Simulation summary

* VNi2Al(110) surface (space group #123), film 7.5 angstroms in thickness: r²SCAN (remark: doubtful: the cells may be in different spin or electronic states, so their differences needn't come from the stated change) work function 4.67 eV
* Y6AsN2S2(110) surface (space group #12), film 5.3 angstroms in thickness: GGA-PBEsol work function 2.90 eV
* Hf3Ti2S4Se6, Ga substituting for Ti (next to 1 S and 5 Se) in a sheet, 1 in 4: GGA-PBEsol work function 5.91 eV
* Zr2MoSi6(001) surface (space group #21), film 20.0 angstroms in thickness: r²SCAN work function 3.31 eV
* Sc5PtAu4 (space group P4/mmm), (110) surface, 9.4 Å film: r²SCAN work function 3.67 eV
* Ca3YZr2N6(010) surface (space group #12), film 5.0 angstroms in thickness: HSE06 work function 3.97 eV
* Ba2PdGa2, (001) film, about 11 Å thick (on the ordered crystal's own axes): HSE06 work function 2.43 eV
* Sc4PdNi3 (space group R-3m), (10-10) surface, 5.2 Å film: HSE06 work function 3.25 eV
* InAu2Sb(11-20) surface (space group #166), film 6.3 angstroms in thickness: r²SCAN (remark: doubtful: the cell's symmetry or starting geometry may have kept it from a lower structure) work function 4.76 eV
* Ra2AuO3, (001)-oriented film, thickness ≈ 13 Å, indices referred to the ordered cell: GGA-PBEsol work function 1.50 eV
* Ti2TaZn6(10-10) surface (space group #191), film 18.9 angstroms in thickness: GGA-PBEsol work function 4.76 eV
* RuPdP(110) surface (space group #216), film 9.8 angstroms in thickness: WC work function 4.80 eV